Calculated properties

Within r2SCAN, orthorhombic RePr2C2 (space group Pnma, orthorhombic) is found to have a first-neighbor distance r(Re–C) of 1.90 Å and a first-neighbor distance r(Pr–C) of 2.62 Å.
monoclinic GaZn3Ca2 (space group Cm, monoclinic) was studied in r2SCAN, where its first-neighbor distance r(Zn–Ga) equals 2.58 Å, its smallest zinc–zinc separation d_min equals 2.59 Å and its first-neighbor distance r(Ca–Zn) equals 3.06 Å.
Within r2SCAN, orthorhombic Pt3Rh3Ni2 (space group Pmmm, orthorhombic) is found to have a first-neighbor distance r(Ni–Rh) of 2.66 Å and a first-neighbor distance r(Rh–Pt) of 2.67 Å.
Within r2SCAN, Sc4Ru3Sn (space group R-3m) is found to have a first-neighbor distance r(Sc–Ru) of 2.66 Å and a first-neighbor distance r(Sc–Sn) of 2.91 Å.